Formula; Theory; Total energy change from the initial state [eV]
Si: silicon with 1 P added and 3 Si removed, in charge state +1, structure 3bdcb6; PBEsol; 0.70